Relaxed structures from a DFT study of a Si dangling bond (backed by three Si) near the interface of HfO2 on Si(001)

They can include metastable forms and reference structures, such as a clean host or a free molecule. Learned potentials proposed many of the starting structures, and made any amorphous part.

A reaction's end (FH5Hf39O91Si104), relaxed in r2SCAN:
240
Lattice="10.8885 0 0 0 10.8885 0 -0.3885 -0.5417 31.6355" pbc="T T T"
O 1.34 9.361 0.156
O 1.198 4.158 0.267
Si 7.648 8.388 0.382
Si 0.163 10.484 0.398
Si 5.371 10.717 0.425
Si 2.407 3.079 0.536
Si 10.871 5.196 0.643
Si 7.452 3.186 0.725
Si 5.832 4.979 0.717
Si 2.4 8.226 0.678
Si 1.237 1.322 1.669
Si 9.332 9.484 1.691
Si 6.544 1.346 1.835
Si 9.308 4.033 1.917
Si 3.978 4.113 1.918
Si 6.7 6.802 1.888
Si 3.936 9.508 1.87
Si 1.144 6.756 1.956
Si 8.021 -0.009 3.102
Si 10.732 2.612 3.136
Si 2.558 0.025 3.162
Si 5.289 8.134 3.219
Si 10.635 8.16 3.192
Si 5.224 2.668 3.272
Si 2.591 5.453 3.26
Si 8.057 5.48 3.284
Si 9.361 1.314 4.531
Si 1.196 4.028 4.519
Si 1.163 9.535 4.505
Si 6.672 9.528 4.516
Si 3.88 1.327 4.614
Si 6.633 4.075 4.561
Si 3.916 6.817 4.611
Si 9.388 6.815 4.643
Si 5.297 -0.028 5.905
Si 10.707 -0.025 5.91
Si 2.532 2.708 5.939
Si 8.01 2.702 5.892
Si 5.275 5.429 5.937
Si 10.764 5.413 5.916
Si 2.523 8.184 5.904
Si 7.994 8.181 5.932
Si 1.168 1.345 7.274
Si 6.645 1.347 7.273
Si 3.907 4.07 7.298
Si 9.372 4.067 7.252
Si 1.208 6.792 7.29
Si 6.637 6.81 7.273
Si 3.912 9.518 7.257
Si 9.358 9.519 7.301
Si 2.557 -0.003 8.606
Si 5.283 2.705 8.643
Si 10.716 2.717 8.628
Si 8.017 5.444 8.598
Si 10.718 8.148 8.647
Si 5.256 8.152 8.621
Si 7.996 -0.008 8.656
Si 2.564 5.439 8.666
Si 3.892 1.345 9.994
Si 9.366 1.372 9.997
Si 1.183 4.065 10.007
Si 6.663 4.101 9.964
Si 3.941 6.794 10.02
Si 9.357 6.775 10.003
Si 1.218 9.523 9.974
Si 6.599 9.511 9.991
Si -0.124 0.02 11.321
Si 8.023 2.769 11.333
Si 7.939 8.112 11.327
Si 2.571 8.17 11.346
Si 5.236 -0.014 11.36
Si 2.549 2.711 11.372
Si 5.311 5.42 11.366
Si 10.723 5.423 11.378
Si 9.337 9.525 12.546
Si 6.586 1.448 12.616
Si 3.94 4.06 12.717
Si 1.243 6.784 12.691
Si 1.199 1.367 12.769
Si 9.372 4.08 12.779
Si 6.632 6.756 12.787
Si 3.893 9.507 12.764
Si 7.996 0.071 13.803
Si 10.66 8.154 13.887
Si 2.556 0.01 14.144
Si 5.271 2.713 14.123
Si 2.64 5.44 14.087
Si 5.235 8.114 14.124
Si -0.117 2.76 14.166
Si 8.005 5.397 14.185
Si 6.697 9.616 15.148
Si 9.255 1.346 15.299
Si 1.086 9.461 15.299
Si 9.48 6.791 15.387
Si 1.32 4.124 15.528
Si 3.969 1.31 15.555
Si 6.612 4.041 15.582
Si 3.939 6.751 15.616
Si 8.133 8.364 16.423
Si 10.347 -0.267 16.543
Si 1.978 7.71 16.548
Si 0.326 5.897 16.731
Si 5.572 0.003 16.75
Si 7.697 2.321 16.781
Si 2.92 2.96 16.89
Si 5.169 5.209 17.082
O 9.205 9.503 17.187
O 6.644 1.142 17.311
O 7.018 7.663 17.33
O 4.041 4.033 17.533
F 2.305 8.579 17.893
O 10.647 0.422 18.01
H 8.391 2.869 17.972
O 5.052 9.913 17.97
O -0.128 5.364 18.184
O 2.381 2.306 18.292
O 5.726 5.776 18.516
H 3.183 6.341 18.533
O 2.373 6.221 19.043
Hf 6.035 8.028 19.057
H 2.262 5.256 19.259
Hf 9.284 10.236 19.306
O 7.77 8.995 19.43
Hf 1.017 1.41 19.495
O 4.047 7.935 19.638
O 1.671 10.338 19.624
Hf 3.674 9.96 19.686
O 10.577 2.84 19.823
O 8.567 6.158 19.848
O 8.108 0.891 19.872
O 4.377 1.022 19.94
O 6.007 3.018 20.027
Hf 10.09 4.861 19.987
Hf 3.996 3.061 20.256
O 10.153 8.737 20.3
Hf 6.812 4.961 20.446
O 2.413 4.293 20.496
O 5.519 9.729 20.622
O 8.497 3.784 20.68
O 10.475 0.378 20.795
Hf 6.29 0.818 20.789
O 6.541 7.139 20.774
O 4.763 5.045 21.024
O 2.09 1.839 21.141
Hf 3.313 6.627 21.144
Hf 8.417 7.854 21.186
Hf 9.209 2.005 21.391
O 0.385 5.294 21.523
Hf 0.879 9.585 21.491
O 1.526 7.66 21.632
O 2.996 10.023 21.65
O 7.614 9.919 21.903
O 7.313 1.92 22.191
O 4.086 2.827 22.273
Hf 1.641 3.756 22.313
O 4.418 7.659 22.335
O 9.141 6.316 22.412
O 6.873 4.946 22.487
O -0.231 2.819 22.588
O 5.256 0.433 22.67
Hf 3.208 0.821 22.768
O 10.154 8.716 22.838
Hf 5.698 9.094 22.754
O 3.021 5.409 22.915
Hf 0.16 6.758 23.005
Hf 5.007 4.516 23.227
O 1.08 -0.278 23.287
O 7.429 7.962 23.251
O 9.236 0.757 23.405
O 2.046 2.227 23.711
Hf 8.617 9.754 23.732
Hf 7.83 6.004 24.015
Hf 0.213 1.452 24.11
Hf 6.772 1.482 24.097
O 0.854 5.027 24.062
O 6.006 3.254 24.413
O 1.631 7.714 24.366
O 3.299 -0.283 24.521
O 5.72 5.987 24.514
O 6.683 10.349 24.471
O 9.93 6.65 24.842
O 4.975 8.581 24.76
Hf 2.612 5.976 24.947
O 3.663 4.225 25.084
O 8.543 4.416 25.208
Hf 1.663 9.555 25.292
O 5.11 1.335 25.582
O 0.247 2.845 25.551
O 8.888 9.612 25.716
O 0.726 0.38 25.816
O 7.996 1.511 25.763
Hf 10.51 4.792 25.769
O 7.648 7.036 25.843
Hf 4.797 10.267 25.903
Hf 5.67 7.244 26.102
Hf 4.373 2.986 26.415
O 1.407 5.642 26.544
O 3.655 6.815 26.487
Hf 9.406 7.761 26.578
Hf 7.787 3.287 26.837
O 0.358 8.679 26.758
O 3.068 9.463 26.806
O 5.927 4.19 26.896
O 6.239 9.192 27.059
Hf 8.011 -0.136 27.309
Hf 0.475 1.818 27.374
O 2.503 2.692 27.35
O 9.763 3.371 27.359
O 9.888 5.98 27.51
O 4.495 0.325 27.939
O 9.819 0.487 27.875
O 7.089 1.701 28.008
Hf 2.318 6.664 28.113
O 6.117 6.732 28.118
O 8.894 8.888 28.223
O 1.435 0.213 28.56
O 7.819 4.322 28.74
O 3.665 5.294 28.685
Hf -0.067 9.712 28.699
O 4.729 2.953 28.769
Hf 3.131 9.923 28.818
Hf 5.851 4.889 28.88
Hf 10.076 4.618 29.021
O 1.651 8.457 29.017
O 0.523 2.972 29.099
O 6.944 -0.436 29.192
Hf 2.499 3.624 29.16
O 1.188 5.367 29.18
Hf 6.384 8.482 29.179
Hf 5.636 1.168 29.277
O 4.405 8.459 29.267
O 7.505 7.36 30.495
O 10.204 10.24 30.519
O 4.435 -0.02 30.653
O 2.78 2.429 30.74
O 5.361 4.873 30.798
H 7.272 2.306 30.881
O 9.765 5.122 30.913
H 2.664 7.004 31.16
O 6.104 9.029 31.583

A reaction's end (FH5Hf39O91Si104), relaxed in r2SCAN:
240
Lattice="10.8885 0 0 0 10.8885 0 -0.3885 -0.5417 31.6355" pbc="T T T"
O 1.325 9.347 0.153
O 1.192 4.148 0.268
Si 7.64 8.375 0.38
Si 0.154 10.476 0.401
Si 5.362 10.705 0.42
Si 2.401 3.067 0.538
Si 7.446 3.175 0.724
Si 5.826 4.967 0.723
Si 10.867 5.185 0.651
Si 2.389 8.216 0.673
Si 1.232 1.31 1.669
Si 9.323 9.472 1.688
Si 6.537 1.333 1.829
Si 9.302 4.018 1.917
Si 3.971 4.1 1.92
Si 6.694 6.79 1.888
Si 3.927 9.495 1.864
Si 1.141 6.745 1.958
Si 8.012 -0.022 3.098
Si 10.725 2.598 3.135
Si 2.551 0.012 3.159
Si 5.281 8.121 3.215
Si 10.627 8.148 3.188
Si 5.218 2.653 3.268
Si 2.586 5.441 3.26
Si 8.052 5.467 3.282
Si 9.354 1.3 4.527
Si 1.19 4.013 4.514
Si 1.155 9.522 4.501
Si 6.664 9.514 4.511
Si 3.874 1.312 4.61
Si 6.627 4.06 4.556
Si 3.911 6.804 4.608
Si 9.382 6.801 4.638
Si 5.29 -0.043 5.899
Si 10.7 -0.04 5.905
Si 2.526 2.693 5.934
Si 8.004 2.688 5.886
Si 5.269 5.414 5.933
Si 10.758 5.398 5.908
Si 2.516 8.17 5.898
Si 7.987 8.167 5.926
Si 9.366 4.053 7.244
Si 3.905 9.503 7.249
Si 1.162 1.33 7.268
Si 6.639 1.331 7.265
Si 3.901 4.054 7.292
Si 1.201 6.775 7.281
Si 6.632 6.795 7.268
Si 9.352 9.503 7.294
Si 2.552 -0.019 8.598
Si 7.989 -0.024 8.648
Si 5.277 2.688 8.636
Si 10.71 2.704 8.618
Si 8.012 5.428 8.59
Si 5.248 8.137 8.611
Si 10.711 8.128 8.638
Si 2.555 5.424 8.657
Si 3.888 1.327 9.987
Si 9.36 1.357 9.983
Si 1.177 4.049 9.999
Si 6.659 4.083 9.954
Si 3.933 6.778 10.008
Si 9.352 6.757 9.996
Si 1.214 9.502 9.961
Si 6.59 9.496 9.98
Si -0.13 0.001 11.298
Si 8.017 2.751 11.324
Si 5.301 5.401 11.348
Si 7.927 8.093 11.313
Si 2.567 8.154 11.337
Si 5.232 -0.031 11.355
Si 2.544 2.694 11.361
Si 10.719 5.407 11.373
Si 9.324 9.515 12.52
Si 6.58 1.434 12.611
Si 1.195 1.339 12.746
Si 3.934 4.045 12.705
Si 1.242 6.769 12.684
Si 9.365 4.061 12.77
Si 6.615 6.736 12.769
Si 3.891 9.488 12.759
Si 7.99 0.053 13.794
Si 10.649 8.151 13.854
Si 2.553 -0.005 14.134
Si -0.118 2.724 14.139
Si 5.266 2.701 14.116
Si 2.648 5.427 14.08
Si 5.224 8.086 14.121
Si 7.981 5.376 14.163
Si 6.693 9.59 15.135
Si 9.252 1.328 15.289
Si 9.466 6.776 15.332
Si 1.082 9.44 15.276
Si 1.327 4.076 15.486
Si 3.968 1.297 15.551
Si 6.598 4.031 15.584
Si 3.933 6.736 15.634
Si 8.137 8.341 16.405
Si 1.923 7.65 16.507
Si 10.342 10.599 16.53
Si 0.297 5.833 16.638
Si 5.575 -0.017 16.735
Si 7.693 2.306 16.767
Si 2.926 2.957 16.886
Si 5.158 5.199 17.102
O 9.195 9.489 17.183
O 6.653 1.115 17.302
O 7.029 7.627 17.313
O 4.046 4.013 17.559
O 10.657 0.387 18.01
H 8.385 2.849 17.961
O 1.969 8.392 17.992
O 5.049 9.891 17.958
O -0.207 5.331 18.086
O 2.365 2.304 18.279
O 5.778 5.737 18.526
H 1.951 7.647 18.697
H 1.442 9.645 18.736
Hf 6.036 7.946 19.035
Hf 9.236 10.246 19.298
O 7.743 8.987 19.417
Hf 0.975 1.48 19.482
F 1.873 6.513 19.461
O 1.649 10.26 19.495
O 4.034 7.88 19.584
Hf 3.766 9.929 19.701
O 10.59 2.894 19.779
O 8.103 0.91 19.888
O 4.383 1.023 19.929
O 8.602 6.194 19.865
Hf 10.148 4.929 19.95
O 6.017 3.008 20.064
Hf 3.988 3.099 20.241
O 10.14 8.774 20.304
Hf 6.841 4.956 20.462
O 2.478 4.382 20.567
O 5.514 9.709 20.633
O 8.551 3.819 20.67
O 10.501 0.409 20.771
Hf 6.28 0.842 20.812
O 6.546 7.129 20.786
O 4.796 5.046 21.032
Hf 3.22 6.519 21.047
O 2.094 1.875 21.088
Hf 8.408 7.872 21.207
Hf 9.205 2.034 21.395
O 0.377 5.294 21.567
Hf 0.803 9.564 21.572
O 2.888 10.107 21.572
O 1.497 7.704 21.739
O 7.612 9.911 21.897
O 7.317 1.937 22.206
O 4.089 2.822 22.273
Hf 1.652 3.781 22.332
O 4.336 7.675 22.259
O 9.128 6.337 22.436
O 6.887 4.93 22.501
O -0.226 2.812 22.58
O 5.245 0.417 22.66
Hf 5.646 9.012 22.749
Hf 3.208 0.835 22.757
O 3.026 5.423 22.928
O 10.117 8.724 22.854
Hf 0.149 6.752 23.041
Hf 5.003 4.525 23.222
O 1.041 -0.296 23.335
O 7.4 7.957 23.264
O 9.229 0.755 23.407
O 2.035 2.214 23.697
Hf 8.568 9.767 23.748
Hf 7.827 5.997 24.03
Hf 0.197 1.458 24.123
Hf 6.753 1.495 24.112
O 0.862 5.027 24.086
O 5.996 3.266 24.427
O 1.611 7.713 24.417
O 3.297 -0.3 24.491
O 5.712 5.993 24.512
O 6.662 10.365 24.5
O 4.96 8.566 24.754
O 9.925 6.647 24.867
Hf 2.617 5.987 24.96
O 3.652 4.224 25.087
O 8.546 4.415 25.222
Hf 1.652 9.563 25.305
O 5.081 1.341 25.571
O 0.244 2.852 25.558
O 8.872 9.611 25.728
O 0.731 0.398 25.834
O 7.988 1.522 25.764
Hf 10.515 4.798 25.792
O 7.643 7.031 25.855
Hf 4.795 10.266 25.887
Hf 5.668 7.242 26.114
Hf 4.369 2.995 26.418
O 3.661 6.814 26.506
O 1.413 5.647 26.564
Hf 9.398 7.765 26.595
Hf 7.788 3.292 26.85
O 0.339 8.698 26.769
O 3.066 9.47 26.802
O 5.927 4.194 26.905
O 6.221 9.183 27.059
Hf 8.006 -0.136 27.318
Hf 0.474 1.824 27.384
O 2.5 2.699 27.359
O 9.765 3.377 27.371
O 9.888 5.986 27.53
O 4.494 0.327 27.934
O 9.812 0.493 27.88
O 7.083 1.7 28.011
Hf 2.326 6.666 28.134
O 6.117 6.728 28.126
O 8.883 8.894 28.235
O 1.432 0.217 28.57
O 3.668 5.292 28.7
Hf -0.072 9.718 28.706
O 4.728 2.954 28.776
O 7.819 4.32 28.752
Hf 3.128 9.927 28.816
Hf 5.852 4.888 28.892
Hf 10.08 4.62 29.036
O 1.645 8.463 29.019
O 0.523 2.975 29.113
O 6.933 -0.44 29.192
Hf 2.5 3.624 29.171
O 1.191 5.369 29.198
Hf 6.37 8.478 29.185
Hf 5.629 1.167 29.278
O 4.387 8.446 29.26
O 7.494 7.348 30.491
O 10.194 10.244 30.526
O 4.426 -0.033 30.646
O 2.779 2.419 30.744
O 5.354 4.867 30.806
H 7.265 2.299 30.878
O 9.759 5.121 30.926
H 2.652 6.994 31.154
O 6.093 9.016 31.575

A reaction's end (FH5Hf39O91Si104), relaxed in r2SCAN:
240
Lattice="10.8885 0 0 0 10.8885 0 -0.3885 -0.5417 31.6355" pbc="T T T"
O 1.326 9.356 0.15
O 1.194 4.155 0.264
Si 7.637 8.379 0.38
Si 0.156 10.485 0.4
Si 5.354 10.704 0.42
Si 2.4 3.073 0.544
Si 10.867 5.192 0.647
Si 7.443 3.182 0.724
Si 5.827 4.976 0.718
Si 2.387 8.224 0.678
Si 1.23 1.318 1.675
Si 9.321 9.481 1.686
Si 6.531 1.339 1.826
Si 9.301 4.028 1.916
Si 3.971 4.112 1.92
Si 6.693 6.797 1.89
Si 3.922 9.503 1.871
Si 1.136 6.753 1.96
Si 8.009 -0.013 3.097
Si 10.723 2.609 3.138
Si 2.549 0.022 3.167
Si 5.28 8.13 3.218
Si 10.624 8.158 3.191
Si 5.216 2.663 3.269
Si 2.584 5.451 3.262
Si 8.051 5.476 3.286
Si 9.349 1.311 4.528
Si 1.188 4.025 4.519
Si 1.152 9.531 4.507
Si 6.662 9.525 4.514
Si 3.872 1.324 4.616
Si 6.625 4.07 4.56
Si 3.909 6.814 4.611
Si 9.38 6.813 4.644
Si 5.289 -0.032 5.906
Si 10.695 -0.027 5.909
Si 2.523 2.706 5.94
Si 8.002 2.698 5.892
Si 5.267 5.425 5.937
Si 10.757 5.41 5.916
Si 2.516 8.18 5.904
Si 7.984 8.18 5.931
Si 1.158 1.342 7.273
Si 6.638 1.343 7.272
Si 3.898 4.068 7.298
Si 9.364 4.062 7.251
Si 1.202 6.789 7.29
Si 6.629 6.807 7.273
Si 3.904 9.512 7.257
Si 9.345 9.52 7.3
Si 2.548 -0.009 8.601
Si 5.275 2.701 8.64
Si 10.706 2.714 8.631
Si 8.011 5.442 8.595
Si 5.248 8.148 8.624
Si 10.709 8.147 8.639
Si 7.986 -0.008 8.662
Si 2.556 5.437 8.669
Si 3.884 1.338 9.987
Si 9.356 1.372 10.005
Si 1.174 4.063 10.009
Si 6.657 4.097 9.958
Si 3.934 6.792 10.025
Si 9.353 6.776 9.995
Si 1.204 9.521 9.967
Si 6.589 9.509 9.996
Si -0.133 0.014 11.323
Si 8.013 2.776 11.339
Si 7.939 8.11 11.324
Si 2.553 8.17 11.341
Si 5.221 -0.016 11.363
Si 2.542 2.699 11.364
Si 5.309 5.411 11.364
Si 10.716 5.43 11.375
Si 6.576 1.447 12.616
Si 9.337 9.516 12.556
Si 3.935 4.042 12.705
Si 1.237 6.782 12.696
Si 1.191 1.363 12.768
Si 9.361 4.101 12.78
Si 6.637 6.751 12.777
Si 3.862 9.51 12.763
Si 7.991 0.071 13.799
Si 10.66 8.147 13.908
Si 5.258 2.704 14.129
Si -0.117 2.778 14.144
Si 2.643 5.423 14.067
Si 5.212 8.097 14.083
Si 2.525 0.004 14.168
Si 8.008 5.417 14.21
Si 6.653 9.606 15.099
Si 9.249 1.382 15.271
Si 1.056 9.459 15.345
Si 9.49 6.808 15.438
Si 1.313 4.13 15.515
Si 3.95 1.308 15.575
Si 6.591 4.048 15.582
Si 3.939 6.739 15.577
Si 8.097 8.403 16.397
Si 10.29 -0.236 16.533
Si 2.027 7.726 16.559
Si 5.565 -0.017 16.738
Si 0.386 5.919 16.748
Si 7.677 2.321 16.759
Si 2.907 2.986 16.891
Si 5.152 5.219 17.088
O 9.009 9.681 17.132
O 6.637 1.129 17.29
O 6.996 7.681 17.317
O 4.029 4.045 17.564
O 10.611 0.422 18.017
H 8.369 2.859 17.958
O 2.494 8.491 17.953
O 5.087 9.887 17.985
O 0.046 5.335 18.224
F -0.196 8.044 18.183
O 2.352 2.353 18.303
O 5.768 5.757 18.517
H 3.035 7.88 18.535
Hf 6.034 8.001 19.034
H 10.54 8.165 19.198
Hf 9.23 10.257 19.294
O 7.785 8.939 19.431
Hf 0.999 1.408 19.464
Hf 3.658 9.974 19.646
O 3.993 7.783 19.652
O 1.654 10.359 19.653
O 10.56 2.819 19.817
O 8.063 0.875 19.851
O 4.295 1.027 19.91
O 8.606 6.149 19.864
O 5.957 2.983 20.023
Hf 10.124 4.845 19.959
Hf 3.927 3.15 20.212
O 10.157 8.708 20.348
Hf 6.831 4.943 20.436
O 2.482 4.55 20.513
O 8.493 3.762 20.637
O 5.483 9.704 20.591
O 10.446 0.358 20.788
Hf 6.222 0.883 20.752
O 6.535 7.109 20.761
O 2.083 1.974 21.085
O 4.824 5.029 21.062
Hf 3.349 6.572 21.207
Hf 8.367 7.835 21.219
Hf 9.204 2 21.383
Hf 0.904 9.593 21.516
O 0.339 5.278 21.55
O 1.538 7.642 21.601
O 3.002 10.034 21.639
O 7.628 9.872 21.89
O 7.303 1.916 22.162
O 4.075 2.844 22.246
Hf 1.646 3.8 22.297
O 9.145 6.349 22.448
O 4.445 7.628 22.377
O 6.912 4.944 22.491
O 5.251 0.448 22.633
O -0.242 2.82 22.574
Hf 3.205 0.854 22.748
Hf 5.69 9.111 22.755
O 10.2 8.745 22.887
O 3.049 5.39 22.965
Hf 0.168 6.767 23.021
Hf 5.045 4.495 23.237
O 1.102 -0.224 23.26
O 7.413 7.956 23.265
O 9.21 0.768 23.419
O 2.04 2.258 23.687
Hf 8.623 9.748 23.735
Hf 7.839 5.997 24.034
Hf 0.211 1.481 24.105
Hf 6.81 1.477 24.086
O 0.868 5.037 24.072
O 6.068 3.251 24.394
O 1.661 7.717 24.365
O 6.672 10.348 24.439
O 3.311 -0.253 24.502
O 5.731 5.979 24.527
O 4.971 8.591 24.764
O 9.949 6.656 24.86
Hf 2.635 5.967 24.974
O 3.692 4.212 25.123
O 8.562 4.417 25.222
Hf 1.674 9.565 25.293
O 5.135 1.349 25.578
O 0.264 2.857 25.556
O 8.867 9.61 25.72
O 0.729 0.39 25.801
O 8.005 1.5 25.775
Hf 10.526 4.802 25.785
O 7.658 7.038 25.855
Hf 4.801 10.282 25.897
Hf 5.68 7.256 26.102
Hf 4.375 2.966 26.459
O 3.67 6.827 26.503
O 1.425 5.645 26.565
Hf 9.416 7.767 26.586
O 0.36 8.701 26.744
Hf 7.799 3.279 26.843
O 3.07 9.488 26.796
O 5.94 4.17 26.907
O 6.24 9.202 27.058
Hf 8.017 -0.14 27.325
Hf 0.481 1.82 27.378
O 2.503 2.686 27.372
O 9.775 3.374 27.363
O 9.902 5.988 27.522
O 4.502 0.339 27.938
O 9.827 0.49 27.877
O 7.099 1.696 28.025
Hf 2.345 6.668 28.138
O 6.125 6.73 28.115
O 8.907 8.895 28.231
O 1.441 0.218 28.559
O 7.834 4.322 28.744
O 3.679 5.283 28.691
Hf -0.062 9.718 28.707
O 4.737 2.948 28.784
Hf 3.135 9.935 28.82
Hf 5.866 4.888 28.885
Hf 10.083 4.621 29.029
O 1.652 8.467 29.012
O 0.525 2.974 29.106
O 6.94 -0.447 29.203
Hf 2.498 3.624 29.18
O 1.202 5.37 29.197
O 4.381 8.433 29.238
Hf 6.367 8.475 29.185
Hf 5.645 1.165 29.291
O 7.493 7.353 30.49
O 10.204 10.255 30.521
O 4.417 -0.045 30.636
O 2.779 2.42 30.749
O 5.368 4.875 30.799
H 7.263 2.306 30.877
O 9.765 5.127 30.918
H 2.653 7.003 31.16
O 6.082 9.012 31.571

A reaction's end (FH5Hf39O91Si104), relaxed in r2SCAN:
240
Lattice="10.8885 0 0 0 10.8885 0 -0.3885 -0.5417 31.6355" pbc="T T T"
O 1.321 9.361 0.149
O 1.19 4.159 0.27
Si 7.636 8.382 0.385
Si 0.152 10.492 0.4
Si 5.351 10.705 0.419
Si 2.395 3.075 0.553
Si 10.863 5.196 0.648
Si 7.442 3.185 0.726
Si 5.827 4.98 0.719
Si 2.383 8.229 0.676
Si 1.224 1.323 1.679
Si 9.318 9.488 1.687
Si 6.526 1.342 1.824
Si 9.297 4.034 1.917
Si 3.968 4.12 1.92
Si 6.689 6.802 1.893
Si 3.917 9.509 1.87
Si 1.131 6.759 1.957
Si 8.005 -0.005 3.096
Si 10.718 2.616 3.139
Si 2.545 0.028 3.166
Si 5.275 8.137 3.216
Si 10.621 8.165 3.188
Si 5.213 2.669 3.267
Si 2.58 5.459 3.26
Si 8.047 5.482 3.286
Si 9.343 1.319 4.527
Si 1.183 4.035 4.517
Si 1.147 9.539 4.503
Si 6.656 9.533 4.511
Si 3.867 1.333 4.613
Si 6.62 4.077 4.556
Si 3.903 6.823 4.608
Si 9.376 6.822 4.642
Si 5.284 -0.022 5.902
Si 10.69 -0.018 5.904
Si 2.518 2.715 5.935
Si 7.996 2.708 5.889
Si 5.261 5.434 5.931
Si 10.752 5.421 5.914
Si 2.51 8.191 5.899
Si 7.978 8.189 5.926
Si 9.356 4.074 7.247
Si 1.151 1.352 7.267
Si 6.631 1.355 7.268
Si 3.893 4.078 7.292
Si 1.198 6.802 7.286
Si 6.622 6.817 7.266
Si 3.896 9.524 7.251
Si 9.339 9.53 7.293
Si 2.54 0.004 8.597
Si 5.268 2.714 8.635
Si 10.7 2.725 8.621
Si 8.001 5.454 8.59
Si 5.24 8.158 8.614
Si 10.703 8.161 8.632
Si 7.981 0.005 8.654
Si 2.552 5.449 8.661
Si 3.876 1.354 9.979
Si 9.349 1.387 9.996
Si 1.167 4.076 9.996
Si 6.646 4.111 9.956
Si 3.929 6.803 10.018
Si 9.347 6.789 9.985
Si 1.194 9.536 9.963
Si 6.58 9.521 9.981
Si 5.216 -0.003 11.347
Si 10.748 0.036 11.319
Si 8.007 2.79 11.331
Si 7.932 8.125 11.307
Si 2.544 8.179 11.328
Si 2.533 2.72 11.354
Si 5.3 5.425 11.366
Si 10.707 5.438 11.362
Si 9.318 9.538 12.538
Si 6.567 1.461 12.602
Si 3.92 4.057 12.707
Si 1.225 6.79 12.681
Si 3.853 9.524 12.739
Si 1.182 1.393 12.761
Si 9.355 4.115 12.774
Si 6.642 6.766 12.768
Si 7.98 0.092 13.791
Si 10.643 8.162 13.874
Si 2.522 0.026 14.137
Si 5.253 2.713 14.117
Si 2.618 5.435 14.075
Si 5.212 8.119 14.053
Si -0.132 2.799 14.152
Si 8.011 5.43 14.208
Si 6.635 9.63 15.083
Si 9.234 1.398 15.271
Si 1.032 9.491 15.285
Si 9.495 6.836 15.429
Si 3.97 6.742 15.546
Si 3.948 1.309 15.555
Si 1.301 4.137 15.552
Si 6.592 4.052 15.568
Si 2.072 7.763 16.45
Si 8.068 8.417 16.372
Si 10.269 -0.226 16.525
Si 5.556 -0.007 16.744
Si 0.416 5.98 16.747
Si 7.666 2.33 16.765
Si 2.911 2.968 16.888
Si 5.148 5.213 17.064
O 8.981 9.686 17.099
O 6.617 1.148 17.288
O 6.97 7.675 17.276
O 4.025 4.045 17.524
F 2.604 8.653 17.733
O 10.636 0.405 18.002
H 8.358 2.873 17.962
O 5.083 9.892 17.982
O 2.39 2.308 18.295
O 0.075 5.65 18.307
O 0.065 8.571 18.296
O 5.757 5.749 18.488
H 0.846 9.021 18.702
H -0.034 7.722 18.756
Hf 5.995 7.965 19.005
Hf 9.321 10.097 19.308
O 7.784 8.883 19.413
Hf 1.018 1.372 19.46
O 3.953 7.817 19.621
O 1.654 10.228 19.602
O 10.623 2.836 19.735
Hf 3.69 9.925 19.69
O 8.135 0.779 19.857
O 4.345 0.998 19.932
O 8.606 6.109 19.886
O 5.99 2.964 20.006
Hf 10.156 4.841 19.972
Hf 3.96 3.112 20.23
Hf 6.842 4.899 20.423
O 2.494 4.519 20.502
O 8.537 3.73 20.623
O 10.04 8.744 20.627
O 5.511 9.664 20.605
Hf 6.281 0.806 20.746
O 6.487 7.049 20.703
O 10.533 0.363 20.781
O 2.115 1.941 21.071
O 4.836 5.002 21.054
Hf 3.375 6.582 21.169
Hf 8.291 7.793 21.223
Hf 9.225 1.961 21.345
O 0.34 5.274 21.561
O 1.548 7.638 21.61
Hf 0.891 9.587 21.589
O 3.004 10.041 21.645
O 7.59 9.872 21.94
O 7.34 1.882 22.139
O 4.095 2.834 22.256
Hf 1.668 3.8 22.289
O 4.456 7.626 22.363
O -0.219 2.798 22.536
O 6.944 4.955 22.471
O 9.174 6.402 22.477
O 5.271 0.438 22.64
Hf 3.217 0.858 22.758
Hf 5.679 9.119 22.801
O 3.069 5.385 22.956
Hf 0.198 6.776 23.052
O 10.346 8.796 23.141
Hf 5.068 4.494 23.227
O 1.166 -0.168 23.259
O 7.404 7.942 23.269
O 9.235 0.743 23.417
O 2.057 2.278 23.688
Hf 8.643 9.731 23.757
Hf 7.858 5.984 24.044
Hf 0.224 1.494 24.099
Hf 6.823 1.464 24.067
O 0.887 5.032 24.076
O 6.127 3.251 24.353
O 1.721 7.696 24.384
O 3.331 -0.268 24.507
O 5.749 5.968 24.527
O 6.659 10.342 24.487
O 4.968 8.571 24.78
O 9.968 6.633 24.885
Hf 2.663 5.942 24.975
O 3.726 4.187 25.118
O 8.578 4.405 25.224
Hf 1.673 9.555 25.285
O 5.134 1.363 25.567
O 0.279 2.855 25.559
O 8.845 9.597 25.745
O 0.729 0.386 25.796
O 8.012 1.487 25.771
Hf 10.542 4.795 25.797
O 7.67 7.025 25.859
Hf 4.818 10.283 25.897
Hf 5.689 7.241 26.111
Hf 4.365 2.948 26.479
O 3.691 6.797 26.518
O 1.444 5.628 26.571
Hf 9.425 7.758 26.596
O 0.36 8.701 26.74
Hf 7.802 3.262 26.829
O 3.071 9.474 26.791
O 5.942 4.148 26.906
O 6.237 9.18 27.074
Hf 8.019 -0.152 27.331
Hf 0.478 1.807 27.377
O 2.498 2.675 27.383
O 9.777 3.359 27.363
O 9.912 5.977 27.533
O 4.505 0.333 27.929
O 9.829 0.478 27.881
O 7.1 1.683 28.023
Hf 2.354 6.65 28.142
O 6.133 6.712 28.124
O 8.917 8.88 28.245
O 1.444 0.208 28.559
O 7.839 4.306 28.744
O 3.682 5.264 28.704
Hf -0.06 9.708 28.713
O 4.739 2.935 28.796
Hf 3.134 9.92 28.803
Hf 5.873 4.869 28.884
Hf 10.077 4.605 29.032
O 1.651 8.454 29.01
O 0.519 2.959 29.113
O 6.941 -0.46 29.209
Hf 2.489 3.614 29.19
O 1.204 5.356 29.203
O 4.379 8.422 29.245
Hf 6.363 8.463 29.188
Hf 5.649 1.152 29.29
O 7.496 7.352 30.499
O 10.202 10.265 30.523
O 4.419 -0.048 30.635
O 2.774 2.413 30.761
O 5.379 4.876 30.8
H 7.263 2.311 30.88
O 9.759 5.126 30.919
H 2.651 7.008 31.16
O 6.079 9.011 31.58
